* magnesium tantalate (Cmmm): GGA-PBEsol ΔE vs. P42/mnm order 51.11 meV per atom